First-principles data

With GGA-PBEsol, we obtain for LaAu₂Ag₂ (space group I4/mmm) a density of electronic states g(E) within roughly 0.2 eV on either side of the Fermi level of 0.411 states/eV per atom.
Calculations on Pd₈AgZn₂(001) (space group Immm) (11.9 Å film) with optB88-vdW yield a density of electronic states g(E) within roughly 0.2 eV on either side of the Fermi level of 0.993 states/eV per atom.
Calculations on Fe₂Al(0001) (space group P-3m1) (12.7 Å film) with LDA yield a density of electronic states g(E) within roughly 0.2 eV on either side of the Fermi level of 0.744 states/eV per atom, a spin polarisation in the vicinity of the Fermi level of -21.93 %, a largest single-site spin moment (m_max) of 2.226 μ_B, a magnetocrystalline anisotropy K per atom (K > 0 for an easy axis) of -0.071 meV per atom, a MAE per unit area of the film (positive for easy axis) of -1.257 mJ/m² and a M_orb for the most magnetic atomic species of 0.046 μ_B.
Calculations on La₄HfAs₅(100) (space group I4) (4.7 Å film) with optB88-vdW yield a density of electronic states g(E) within roughly 0.2 eV on either side of the Fermi level of 0.655 states/eV per atom.
With optB88-vdW, we obtain for Ru₅Rh (space group P-6m2) a density of electronic states g(E) within roughly 0.2 eV on either side of the Fermi level of 0.900 states/eV per atom.
Calculations on a (11-20) film of YNi2Ga (about 12 Å thick (on the ordered crystal's own axes), with Sn for the outermost Ga) with vdW-DF-cx yield a density of electronic states g(E) within roughly 0.2 eV on either side of the Fermi level of 0.694 states/eV per atom.
With BEEF-vdW, we obtain for Sc₆ZnBi₂(10-10) (space group P-62m) (20.2 Å film) a density of electronic states g(E) within roughly 0.2 eV on either side of the Fermi level of 1.557 states/eV per atom.
Calculations on a (001) film of RhSb (about 10 Å thick, with As for the outermost Sb) with HSE (remark: doubtful) yield a density of electronic states g(E) within roughly 0.2 eV on either side of the Fermi level of 0.350 states/eV per atom.
Calculations on CoNi₃Cu₂(100) (space group Pmn2₁) (7.4 Å film) with HSE03 yield a density of electronic states g(E) within roughly 0.2 eV on either side of the Fermi level of 0.270 states/eV per atom, a spin polarisation in the vicinity of the Fermi level of -12.41 % and a largest single-site spin moment (m_max) of 2.063 μ_B.
With GGA-PBEsol, we obtain for Ta₂NbRu(110) (space group Fm-3m) (9.0 Å film) a density of electronic states g(E) within roughly 0.2 eV on either side of the Fermi level of 0.981 states/eV per atom.
With r²SCAN, we obtain for ordered Ba₀.₅Sr₀.₅Au₂ (space group P6/mmm) a density of electronic states g(E) within roughly 0.2 eV on either side of the Fermi level of 0.303 states/eV per atom.
With optB88-vdW, we obtain for CaY₅Ru₄(101) (space group P4/mmm) (10.0 Å film) a density of electronic states g(E) within roughly 0.2 eV on either side of the Fermi level of 0.971 states/eV per atom.
Calculations on RhIn₂(111) (space group Fm-3m) (3.6 Å film) with GGA-PBEsol (remark: doubtful) yield a density of electronic states g(E) within roughly 0.2 eV on either side of the Fermi level of 0.627 states/eV per atom.
With HSE, we obtain for ZrNiCuAl (space group P-6m2) a density of electronic states g(E) within roughly 0.2 eV on either side of the Fermi level of 0.497 states/eV per atom.
With r2SCAN+rVV10, we obtain for Ni₆In₂C (space group Fm-3m) a density of electronic states g(E) within roughly 0.2 eV on either side of the Fermi level of 0.632 states/eV per atom.
Calculations on Zr₃NO(0001) (space group R-3) (5.2 Å film) with HSE yield a density of electronic states g(E) within roughly 0.2 eV on either side of the Fermi level of 0.577 states/eV per atom.
With HSE, we obtain for SrAg₂Al₂(100) (space group I4/mmm) (8.7 Å film) (remark: doubtful) a density of electronic states g(E) within roughly 0.2 eV on either side of the Fermi level of 0.464 states/eV per atom.
Calculations on orthorhombic bismuth manganite(100) (11.2 Å film) with GGA-PBEsol yield a density of electronic states g(E) within roughly 0.2 eV on either side of the Fermi level of 0.115 states/eV per atom, a spin polarisation in the vicinity of the Fermi level of 100 % and a largest single-site spin moment (m_max) of 3.315 μ_B.
Calculations on Ba₂CuO₄(001) (space group I4/mmm) (6.4 Å film) with r²SCAN yield a density of electronic states g(E) within roughly 0.2 eV on either side of the Fermi level of 0.693 states/eV per atom.
With r²SCAN, we obtain for a (100) film of Ni5Ge (about 11 Å thick, with Co for the outermost Ni) a density of electronic states g(E) within roughly 0.2 eV on either side of the Fermi level of 0.809 states/eV per atom, a spin polarisation in the vicinity of the Fermi level of -46.57 % and a largest single-site spin moment (m_max) of 2.017 μ_B.
With GGA-PBEsol, we obtain for UAsTe(100) (space group P4/nmm) (6.1 Å film) a density of electronic states g(E) within roughly 0.2 eV on either side of the Fermi level of 2.274 states/eV per atom, a spin polarisation in the vicinity of the Fermi level of 99.41 % and a largest single-site spin moment (m_max) of 2.236 μ_B.
With GGA-PBEsol, we obtain for Zr₈Sn(110) (space group I4/mmm) (6.8 Å film) a density of electronic states g(E) within roughly 0.2 eV on either side of the Fermi level of 1.799 states/eV per atom.
With optB88-vdW, we obtain for a (11-20) film of LaYCu2Si2 (about 8 Å thick (on the ordered crystal's own axes)) a density of electronic states g(E) within roughly 0.2 eV on either side of the Fermi level of 0.387 states/eV per atom.
With SOGGA, we obtain for LaPdNiGe₂(100) (space group P4/nmm) (6.3 Å film) a density of electronic states g(E) within roughly 0.2 eV on either side of the Fermi level of 0.762 states/eV per atom.